Computed values

crystal & symmetry & functional & volume [Å³/atom] \\
\hline
F$_{6}$GdNaRb$_{2}$ & I4/m, No. 87 & r²SCAN & 17.6 \\